Relaxed structures from a DFT study of O on N's site at the threading edge (a-type) dislocation in AlN (P63mc)

They can include metastable forms and reference structures, such as a clean host or a free molecule. Learned potentials proposed many of the starting structures, and made any amorphous part.

The defect in the dipole's cell (Al340N339O, charge -2, net moment 1 μB), relaxed in r2SCAN:
680
Lattice="26.4386 0 -0.0002 1.6211 26.9622 -0.0001 0 0 9.9566" pbc="T T T"
Al 24.184 21.789 0.028
O 23.644 18.777 1.723
N 8.995 9.062 1.826
N 25.12 16.369 1.85
N 20.953 19.127 1.763
N 19.962 21.951 1.82
N 22.171 0.134 1.9
N 18.9 0.173 1.905
N 25.487 0.263 1.901
N 2.373 0.437 1.898
N 15.566 0.381 1.899
N 5.685 0.61 1.9
N 12.248 0.588 1.9
N 8.967 0.684 1.902
N 20.557 2.813 1.899
N 23.788 2.823 1.899
N 0.628 2.937 1.9
N 17.315 2.9 1.901
N 3.945 3.11 1.901
N 14.007 3.09 1.902
N 7.304 3.317 1.904
N 10.652 3.314 1.905
N 19.005 5.521 1.897
N 22.178 5.478 1.895
N 25.362 5.518 1.897
N 2.152 5.644 1.902
N 15.802 5.644 1.903
N 5.449 5.861 1.91
N 12.515 5.868 1.911
N 8.985 6.255 1.937
N 20.662 8.194 1.887
N 23.722 8.184 1.887
N 17.624 8.294 1.888
N 26.776 8.269 1.887
N 3.342 8.452 1.884
N 14.639 8.475 1.885
N 6.222 8.741 1.862
N 11.768 8.757 1.862
N 22.2 10.892 1.876
N 25.185 10.935 1.877
N 19.224 10.973 1.878
N 1.698 11.103 1.879
N 16.287 11.154 1.881
N 4.602 11.357 1.876
N 13.386 11.384 1.876
N 7.496 11.613 1.863
N 10.491 11.621 1.863
N 20.735 13.637 1.865
N 23.683 13.598 1.861
N 17.824 13.838 1.873
N 26.613 13.753 1.869
N 3.076 14.007 1.877
N 14.912 14.05 1.877
N 6.001 14.224 1.874
N 11.986 14.242 1.874
N 8.993 14.303 1.873
N 22.22 16.267 1.854
N 19.347 16.507 1.854
N 1.556 16.665 1.871
N 16.434 16.726 1.872
N 4.494 16.866 1.875
N 13.49 16.896 1.877
N 7.485 16.974 1.878
N 10.497 16.983 1.879
N 26.376 19.304 1.852
N 18.04 19.39 1.866
N 2.906 19.504 1.871
N 5.928 19.627 1.88
N 15.06 19.553 1.876
N 8.982 19.677 1.883
N 12.034 19.651 1.882
N 24.343 21.846 1.864
N 27.501 22.057 1.872
N 4.232 22.222 1.884
N 16.805 22.158 1.873
N 7.391 22.32 1.888
N 10.536 22.342 1.889
N 13.672 22.285 1.886
N 22.133 24.364 1.91
N 25.558 24.55 1.909
N 18.717 24.64 1.889
N 2.447 24.736 1.893
N 5.722 24.896 1.894
N 15.416 24.852 1.893
N 8.958 24.985 1.895
N 12.177 24.972 1.895
Al 22.169 1.937 2.477
Al 18.926 1.98 2.478
Al 25.446 2.048 2.48
Al 2.316 2.22 2.48
Al 15.628 2.171 2.479
Al 5.652 2.406 2.48
Al 12.298 2.386 2.48
Al 8.976 2.493 2.48
Al 20.582 4.609 2.481
Al 23.775 4.618 2.481
Al 0.561 4.724 2.483
Al 17.381 4.697 2.482
Al 3.837 4.892 2.486
Al 14.12 4.877 2.485
Al 7.197 5.101 2.506
Al 10.764 5.101 2.505
Al 19.111 7.318 2.484
Al 22.188 7.274 2.482
Al 25.274 7.313 2.484
Al 1.907 7.433 2.487
Al 16.062 7.438 2.487
Al 4.911 7.623 2.49
Al 13.074 7.632 2.49
Al 7.743 7.928 2.495
Al 10.253 7.938 2.498
Al 20.69 9.989 2.481
Al 23.704 9.978 2.48
Al 17.702 10.095 2.482
Al 26.708 10.065 2.482
Al 3.23 10.249 2.483
Al 14.76 10.278 2.482
Al 6.133 10.516 2.48
Al 11.86 10.532 2.479
Al 8.996 10.759 2.478
Al 22.201 12.678 2.474
Al 25.185 12.722 2.475
Al 19.23 12.766 2.476
Al 1.691 12.899 2.478
Al 16.308 12.959 2.477
Al 4.599 13.148 2.479
Al 13.395 13.175 2.479
Al 7.514 13.364 2.483
Al 10.477 13.372 2.483
Al 20.725 15.417 2.47
Al 23.695 15.368 2.468
Al 26.626 15.54 2.473
Al 17.834 15.642 2.469
Al 3.078 15.806 2.476
Al 14.919 15.849 2.476
Al 6.012 16 2.481
Al 11.976 16.018 2.481
Al 8.993 16.074 2.482
Al 22.237 18.021 2.454
Al 25.1 18.135 2.462
Al 19.425 18.299 2.453
Al 1.478 18.47 2.468
Al 16.508 18.527 2.47
Al 4.443 18.654 2.476
Al 13.527 18.685 2.477
Al 7.465 18.756 2.479
Al 10.504 18.766 2.479
Al 21.163 20.763 2.548
Al 25.937 21.082 2.451
Al 18.297 21.171 2.474
Al 2.68 21.284 2.465
Al 15.208 21.339 2.471
Al 5.832 21.411 2.472
Al 12.093 21.438 2.475
Al 8.968 21.463 2.476
Al 23.93 23.518 2.478
Al 20.338 23.694 2.468
Al 27.266 23.82 2.464
Al 17.014 23.929 2.47
Al 4.116 24.001 2.47
Al 7.356 24.107 2.474
Al 10.564 24.131 2.475
Al 13.771 24.071 2.473
Al 22.157 26.2 2.474
Al 25.475 26.321 2.479
Al 18.81 26.422 2.474
Al 2.365 26.513 2.475
Al 15.49 26.638 2.475
Al 5.679 26.684 2.475
Al 8.958 26.781 2.476
Al 12.211 26.767 2.475
N 7.711 7.842 4.348
N 10.283 7.847 4.349
N 8.996 10.729 4.335
N 23.703 15.348 4.341
N 20.721 15.398 4.345
N 22.255 18.036 4.298
N 25.098 18.122 4.311
N 19.399 18.257 4.342
N 21.195 20.8 4.305
N 18.922 2.01 4.39
N 22.173 1.964 4.39
N 25.449 2.075 4.389
N 15.621 2.206 4.39
N 2.321 2.255 4.389
N 5.658 2.437 4.394
N 12.29 2.417 4.394
N 8.976 2.518 4.395
N 20.584 4.624 4.385
N 23.777 4.635 4.385
N 0.56 4.743 4.386
N 17.382 4.714 4.388
N 3.835 4.916 4.391
N 14.122 4.9 4.392
N 7.216 5.137 4.399
N 10.745 5.135 4.399
N 19.115 7.314 4.377
N 22.189 7.274 4.376
N 25.272 7.313 4.376
N 1.895 7.426 4.375
N 16.076 7.428 4.376
N 4.882 7.6 4.368
N 13.104 7.606 4.369
N 20.688 9.976 4.369
N 23.706 9.966 4.369
N 26.715 10.05 4.369
N 17.697 10.076 4.371
N 3.238 10.227 4.37
N 14.753 10.254 4.371
N 6.138 10.487 4.36
N 11.856 10.501 4.36
N 19.219 12.744 4.362
N 22.2 12.659 4.358
N 25.196 12.702 4.36
N 1.709 12.874 4.366
N 16.291 12.93 4.367
N 4.617 13.122 4.366
N 13.379 13.149 4.367
N 7.524 13.341 4.357
N 10.469 13.349 4.357
N 26.643 15.516 4.357
N 17.813 15.606 4.358
N 3.098 15.778 4.364
N 14.9 15.821 4.366
N 6.026 15.981 4.365
N 11.964 15.999 4.366
N 8.994 16.059 4.365
N 1.507 18.439 4.355
N 16.486 18.501 4.359
N 4.46 18.639 4.367
N 7.471 18.748 4.371
N 13.515 18.671 4.369
N 10.5 18.757 4.371
N 26.083 21.081 4.355
N 18.272 21.17 4.362
N 2.719 21.287 4.376
N 15.193 21.339 4.374
N 5.844 21.416 4.378
N 12.087 21.44 4.377
N 8.97 21.468 4.378
N 23.892 23.551 4.403
N 20.334 23.739 4.38
N 27.284 23.866 4.383
N 4.127 24.029 4.383
N 17.007 23.957 4.384
N 7.361 24.126 4.383
N 10.564 24.146 4.383
N 13.766 24.089 4.383
N 22.154 26.239 4.395
N 25.473 26.344 4.395
N 18.801 26.467 4.386
N 2.374 26.554 4.387
N 5.687 26.716 4.388
N 15.481 26.672 4.388
N 8.961 26.805 4.388
N 12.207 26.791 4.388
Al 5.435 5.869 4.946
Al 12.532 5.873 4.945
Al 8.99 6.309 4.866
Al 8.995 9.003 4.948
Al 22.231 16.304 4.936
Al 23.629 19.141 4.932
Al 26.375 19.308 4.939
Al 18.051 19.379 4.949
Al 24.241 21.622 4.907
Al 22.171 0.139 4.964
Al 18.9 0.184 4.959
Al 25.476 0.268 4.965
Al 15.572 0.401 4.965
Al 2.368 0.461 4.966
Al 5.685 0.63 4.965
Al 12.252 0.606 4.965
Al 8.969 0.699 4.964
Al 20.559 2.821 4.965
Al 23.788 2.835 4.965
Al 17.317 2.914 4.964
Al 0.622 2.953 4.965
Al 3.941 3.133 4.964
Al 14.012 3.11 4.964
Al 7.304 3.341 4.958
Al 10.654 3.335 4.958
Al 19.011 5.525 4.965
Al 22.179 5.484 4.966
Al 25.357 5.527 4.965
Al 15.815 5.65 4.961
Al 2.139 5.654 4.962
Al 20.664 8.193 4.968
Al 23.72 8.184 4.968
Al 17.63 8.287 4.969
Al 26.771 8.266 4.969
Al 3.334 8.44 4.97
Al 14.647 8.459 4.97
Al 6.225 8.708 4.962
Al 11.765 8.721 4.962
Al 22.199 10.889 4.967
Al 25.188 10.931 4.968
Al 19.221 10.966 4.967
Al 1.705 11.092 4.969
Al 16.281 11.138 4.968
Al 4.612 11.338 4.968
Al 13.377 11.362 4.968
Al 7.508 11.586 4.967
Al 10.481 11.593 4.967
Al 20.734 13.64 4.962
Al 23.686 13.601 4.964
Al 26.621 13.747 4.965
Al 17.814 13.823 4.964
Al 3.088 13.99 4.965
Al 14.902 14.031 4.966
Al 6.013 14.207 4.968
Al 11.976 14.224 4.969
Al 8.994 14.29 4.968
Al 25.113 16.391 4.955
Al 19.341 16.496 4.961
Al 1.56 16.653 4.958
Al 16.433 16.711 4.961
Al 4.498 16.854 4.967
Al 13.486 16.883 4.968
Al 7.486 16.965 4.969
Al 10.496 16.974 4.97
Al 20.929 19.148 5.019
Al 2.9 19.498 4.963
Al 15.069 19.543 4.966
Al 5.925 19.624 4.969
Al 12.038 19.646 4.97
Al 8.982 19.675 4.97
Al 19.994 21.929 5.036
Al 27.504 22.075 4.961
Al 4.23 22.233 4.967
Al 16.821 22.155 4.974
Al 7.39 22.328 4.968
Al 10.54 22.347 4.968
Al 13.681 22.287 4.968
Al 22.139 24.362 4.953
Al 25.518 24.507 4.956
Al 18.738 24.654 4.976
Al 2.434 24.758 4.964
Al 5.718 24.915 4.966
Al 15.428 24.865 4.967
Al 8.96 24.999 4.966
Al 12.183 24.983 4.966
N 6.222 8.741 6.84
N 11.768 8.757 6.84
N 8.994 9.062 6.804
N 7.496 11.613 6.841
N 10.49 11.62 6.841
N 20.732 13.628 6.84
N 23.687 13.592 6.841
N 26.614 13.754 6.849
N 22.22 16.224 6.797
N 25.119 16.378 6.831
N 19.344 16.51 6.846
N 1.56 16.664 6.848
N 23.606 18.932 6.821
N 26.401 19.306 6.83
N 18.026 19.385 6.832
N 22.171 0.132 6.882
N 18.899 0.182 6.879
N 25.484 0.254 6.878
N 2.372 0.435 6.877
N 15.562 0.393 6.879
N 5.685 0.61 6.878
N 12.247 0.59 6.879
N 8.966 0.684 6.88
N 20.559 2.814 6.877
N 23.789 2.822 6.878
N 0.626 2.934 6.878
N 17.315 2.903 6.879
N 3.944 3.109 6.879
N 14.005 3.094 6.881
N 7.303 3.317 6.882
N 10.651 3.314 6.883
N 19.005 5.521 6.875
N 22.179 5.478 6.874
N 25.363 5.517 6.875
N 2.151 5.643 6.88
N 15.801 5.644 6.881
N 5.449 5.861 6.888
N 12.514 5.869 6.889
N 8.985 6.255 6.916
N 20.662 8.194 6.865
N 23.722 8.184 6.865
N 17.623 8.294 6.866
N 26.776 8.268 6.865
N 3.342 8.451 6.863
N 14.638 8.476 6.864
N 22.2 10.89 6.854
N 25.186 10.933 6.855
N 19.223 10.97 6.855
N 1.698 11.103 6.858
N 16.286 11.154 6.86
N 4.602 11.357 6.854
N 13.385 11.383 6.854
N 17.822 13.838 6.854
N 3.077 14.006 6.855
N 14.91 14.049 6.855
N 6.001 14.224 6.852
N 11.985 14.241 6.853
N 8.993 14.303 6.851
N 16.43 16.725 6.85
N 4.496 16.866 6.854
N 13.487 16.895 6.855
N 7.485 16.974 6.856
N 10.496 16.983 6.857
N 20.969 19.147 6.878
N 2.914 19.505 6.85
N 15.054 19.549 6.855
N 5.93 19.627 6.859
N 8.982 19.678 6.861
N 12.032 19.651 6.86
N 24.221 21.805 6.881
N 19.886 22.004 6.864
N 27.482 22.059 6.865
N 4.228 22.222 6.866
N 16.793 22.151 6.864
N 7.389 22.32 6.867
N 10.535 22.342 6.867
N 13.669 22.284 6.866
N 22.138 24.374 6.884
N 25.544 24.522 6.874
N 2.444 24.733 6.872
N 18.707 24.677 6.883
N 5.721 24.896 6.872
N 15.415 24.853 6.874
N 8.958 24.985 6.874
N 12.177 24.972 6.874
Al 22.2 12.676 7.45
Al 20.721 15.407 7.439
Al 23.696 15.364 7.44
Al 26.625 15.544 7.446
Al 22.209 17.949 7.429
Al 25.086 18.152 7.438
Al 19.44 18.341 7.437
Al 1.487 18.466 7.442
Al 16.51 18.528 7.446
Al 25.946 21.062 7.433
Al 18.358 21.17 7.414
Al 2.676 21.28 7.445
Al 15.21 21.336 7.447
Al 23.902 23.573 7.442
Al 20.335 23.651 7.438
Al 27.263 23.826 7.447
Al 17.025 23.922 7.44
Al 4.115 24.002 7.45
Al 13.773 24.07 7.45
Al 22.147 26.205 7.446
Al 25.471 26.311 7.45
Al 22.17 1.937 7.456
Al 18.926 1.985 7.454
Al 25.445 2.044 7.457
Al 2.316 2.219 7.458
Al 15.625 2.178 7.458
Al 5.651 2.406 7.458
Al 12.297 2.387 7.458
Al 8.976 2.493 7.458
Al 20.583 4.61 7.459
Al 23.775 4.618 7.459
Al 0.561 4.723 7.461
Al 17.381 4.699 7.46
Al 3.836 4.891 7.464
Al 14.119 4.88 7.464
Al 7.197 5.101 7.484
Al 10.763 5.101 7.483
Al 19.111 7.318 7.462
Al 22.188 7.274 7.461
Al 25.275 7.313 7.462
Al 1.907 7.432 7.466
Al 16.062 7.438 7.465
Al 4.911 7.623 7.468
Al 13.073 7.632 7.468
Al 7.743 7.928 7.474
Al 10.253 7.938 7.476
Al 20.69 9.989 7.458
Al 23.704 9.977 7.458
Al 17.702 10.093 7.46
Al 26.709 10.064 7.46
Al 3.231 10.248 7.461
Al 14.759 10.278 7.46
Al 6.133 10.516 7.458
Al 11.86 10.532 7.458
Al 8.995 10.759 7.457
Al 25.187 12.719 7.453
Al 19.227 12.763 7.453
Al 1.692 12.9 7.456
Al 16.307 12.96 7.456
Al 4.6 13.147 7.457
Al 13.394 13.175 7.457
Al 7.514 13.364 7.461
Al 10.477 13.371 7.461
Al 17.833 15.647 7.45
Al 3.08 15.804 7.453
Al 14.917 15.848 7.454
Al 6.013 16 7.459
Al 11.975 16.017 7.459
Al 8.993 16.074 7.46
Al 4.447 18.654 7.454
Al 13.525 18.683 7.454
Al 7.466 18.756 7.457
Al 10.503 18.765 7.457
Al 22.92 20.525 7.451
Al 5.83 21.41 7.452
Al 12.092 21.437 7.453
Al 8.967 21.463 7.454
Al 7.356 24.107 7.453
Al 10.564 24.131 7.453
Al 18.809 26.438 7.454
Al 2.364 26.511 7.454
Al 15.491 26.639 7.452
Al 5.679 26.683 7.454
Al 8.958 26.781 7.454
Al 12.211 26.766 7.454
N 4.882 7.599 9.347
N 13.104 7.605 9.348
N 7.711 7.842 9.326
N 10.283 7.846 9.327
N 20.687 9.973 9.347
N 23.707 9.964 9.347
N 26.716 10.048 9.348
N 17.694 10.073 9.349
N 3.238 10.228 9.348
N 14.753 10.255 9.349
N 6.138 10.487 9.338
N 11.855 10.501 9.339
N 8.996 10.729 9.313
N 19.212 12.733 9.34
N 22.198 12.651 9.336
N 25.199 12.697 9.338
N 1.71 12.875 9.344
N 16.29 12.931 9.346
N 4.617 13.122 9.344
N 13.378 13.149 9.345
N 7.524 13.341 9.336
N 10.469 13.349 9.336
N 23.698 15.335 9.322
N 20.704 15.365 9.322
N 26.641 15.517 9.331
N 17.814 15.612 9.339
N 3.097 15.778 9.343
N 14.9 15.822 9.345
N 6.025 15.982 9.343
N 11.963 15.999 9.344
N 8.993 16.059 9.343
N 22.186 17.919 9.293
N 25.088 18.127 9.314
N 19.397 18.281 9.317
N 1.497 18.438 9.334
N 16.488 18.503 9.342
N 4.454 18.64 9.346
N 7.468 18.749 9.35
N 13.513 18.67 9.348
N 22.895 20.587 9.322
N 25.965 21.057 9.339
N 18.267 21.158 9.333
N 18.92 2.012 9.369
N 22.172 1.967 9.368
N 25.45 2.078 9.366
N 15.622 2.204 9.37
N 2.321 2.253 9.367
N 5.658 2.436 9.372
N 12.291 2.417 9.373
N 8.976 2.518 9.373
N 20.583 4.624 9.364
N 23.777 4.635 9.363
N 0.561 4.744 9.364
N 17.381 4.715 9.366
N 3.834 4.915 9.369
N 14.122 4.899 9.371
N 7.216 5.136 9.377
N 10.745 5.135 9.378
N 19.115 7.313 9.355
N 22.189 7.273 9.355
N 25.272 7.312 9.354
N 1.895 7.426 9.353
N 16.075 7.427 9.354
N 10.498 18.758 9.35
N 2.683 21.283 9.352
N 15.191 21.336 9.354
N 5.832 21.415 9.356
N 12.086 21.44 9.356
N 8.966 21.467 9.357
N 23.89 23.63 9.368
N 20.361 23.683 9.371
N 27.266 23.859 9.362
N 4.12 24.025 9.361
N 17.011 23.953 9.36
N 7.359 24.125 9.362
N 10.563 24.146 9.362
N 13.767 24.088 9.362
N 22.143 26.247 9.373
N 25.477 26.356 9.366
N 2.371 26.549 9.366
N 18.81 26.46 9.371
N 5.685 26.714 9.366
N 15.483 26.671 9.367
N 8.961 26.804 9.367
N 12.208 26.791 9.367
Al 8.99 6.309 9.844
Al 20.97 19.231 9.806
Al 22.171 0.143 9.939
Al 18.9 0.191 9.942
Al 25.477 0.274 9.944
Al 15.574 0.398 9.943
Al 2.366 0.458 9.945
Al 5.684 0.629 9.943
Al 12.253 0.605 9.942
Al 8.969 0.699 9.942
Al 20.559 2.822 9.944
Al 23.788 2.835 9.943
Al 17.317 2.916 9.943
Al 0.623 2.955 9.944
Al 3.94 3.132 9.943
Al 14.012 3.109 9.942
Al 7.303 3.34 9.937
Al 10.654 3.334 9.936
Al 19.011 5.525 9.944
Al 22.179 5.484 9.944
Al 25.358 5.527 9.943
Al 15.815 5.65 9.94
Al 2.139 5.654 9.94
Al 5.435 5.868 9.924
Al 12.532 5.872 9.923
Al 20.663 8.191 9.946
Al 23.721 8.183 9.946
Al 17.628 8.286 9.947
Al 26.772 8.266 9.947
Al 3.334 8.44 9.948
Al 14.647 8.46 9.948
Al 6.225 8.708 9.94
Al 11.765 8.721 9.94
Al 8.995 9.003 9.926
Al 22.199 10.884 9.945
Al 25.189 10.927 9.947
Al 19.218 10.96 9.946
Al 1.705 11.092 9.947
Al 16.281 11.138 9.946
Al 4.612 11.338 9.946
Al 13.377 11.362 9.946
Al 7.508 11.586 9.945
Al 10.481 11.593 9.945
Al 20.725 13.62 9.941
Al 23.687 13.589 9.941
Al 26.621 13.747 9.942
Al 17.815 13.826 9.939
Al 3.088 13.99 9.944
Al 14.901 14.032 9.945
Al 6.013 14.207 9.947
Al 11.975 14.224 9.947
Al 8.994 14.29 9.947
Al 22.205 16.237 9.944
Al 25.11 16.375 9.933
Al 19.351 16.508 9.92
Al 1.558 16.651 9.938
Al 16.433 16.712 9.939
Al 4.497 16.854 9.946
Al 13.486 16.882 9.946
Al 7.486 16.965 9.948
Al 10.495 16.974 9.948
Al 23.554 18.958 9.89
Al 26.37 19.298 9.927
Al 18.054 19.374 9.93
Al 2.892 19.496 9.942
Al 15.067 19.541 9.943
Al 5.921 19.623 9.948
Al 12.037 19.646 9.948
Al 8.98 19.675 9.948
Al 19.946 21.879 9.871
Al 27.448 22.059 9.938
Al 4.211 22.228 9.943
Al 16.812 22.156 9.931
Al 7.384 22.327 9.946
Al 10.537 22.347 9.946
Al 13.679 22.287 9.944
Al 22.146 24.386 9.939
Al 18.739 24.644 9.934
Al 2.426 24.75 9.944
Al 5.714 24.912 9.944
Al 15.429 24.865 9.94
Al 8.958 24.998 9.944
Al 12.183 24.983 9.943
Al 25.52 24.536 9.955
